{"compound": "Fm-3m Al(111) on Pbcm TlF(100)", "method": "r2SCAN+rVV10 with HSE06 band edges", "remark": "this method failed a lab check: a barrier's change between two metals on one substrate", "electron barrier [eV]": 1.03, "hole barrier [eV]": 2.46}
{"compound": "monolayer GaS/Co (101̄0)", "method": "r2SCAN+rVV10 with HSE06 band edges", "remark": "this method failed a lab check: a barrier's change between two contacts, against spectra", "electron barrier [eV]": 0.663, "hole barrier [eV]": 2.61}
{"compound": "cubic Ca (100)/tetragonal ThOS (001) contact", "method": "r2SCAN+rVV10 with HSE06 band edges", "remark": "this method failed a lab check: a barrier's change between two metals on one substrate", "electron barrier [eV]": -0.497, "hole barrier [eV]": 2.34}
{"compound": "CuZn(110) on Y2SiO5(−111) (X2 oxyorthosilicate structure)", "method": "r2SCAN+rVV10 with HSE06 band edges", "electron barrier [eV]": 2.84}
{"compound": "hexagonal Ti (0001)/cubic BaF₂ (111) contact", "method": "r2SCAN+rVV10 with HSE06 band edges", "remark": "this method failed a lab check: a barrier's change between two metals on one substrate", "electron barrier [eV]": 1.46, "hole barrier [eV]": 7.37}
{"compound": "I4/mmm ZrH2(112) on P4/nmm SnO(001)", "method": "r2SCAN+rVV10 with HSE06 band edges", "remark": "this method failed a lab check: a barrier's change between two metals on one substrate", "electron barrier [eV]": -0.311, "hole barrier [eV]": 0.553}
{"compound": "Im-3m Fe(110) on I-42d CuAlSe2(110)", "method": "r2SCAN+rVV10 with HSE06 band edges", "remark": "this method failed a lab check: a barrier's change between two metals on one substrate", "electron barrier [eV]": 0.798, "hole barrier [eV]": 1.51}
{"compound": "P4/mmm TiAlN2(110) [rock salt (100)] on P63/mmc LiO(10-10)", "method": "r2SCAN+rVV10 with HSE06 band edges", "remark": "this method failed a lab check: a barrier's change between two metals on one substrate", "electron barrier [eV]": 2.52, "hole barrier [eV]": 1.84}
{"compound": "tetragonal MoSi₂ (001)/wolframite InNbO₄ (010) contact", "method": "r2SCAN+rVV10 with HSE06 band edges", "remark": "this method failed a lab check: a barrier's change between two metals on one substrate", "electron barrier [eV]": 0.623, "hole barrier [eV]": 4.25}
{"compound": "hexagonal Re (101̄0)/TiO₂ (101) (P4₂/mnm) contact", "method": "r2SCAN+rVV10 with HSE06 band edges", "remark": "this method failed a lab check: a barrier's change between two metals on one substrate", "electron barrier [eV]": 0.625, "hole barrier [eV]": 2.75}
{"compound": "Bi₂O₃ (1̄01)/Ru (0001) interface", "method": "r2SCAN+rVV10 with HSE06 band edges", "electron barrier [eV]": 1.27}
{"compound": "monolayer SnSe on Zr(0001)", "method": "r2SCAN+rVV10 with HSE06 band edges", "remark": "the sheet didn't stay whole; this method failed a lab check: a barrier's change between two contacts, against spectra", "electron barrier [eV]": 0.875, "hole barrier [eV]": 0.670}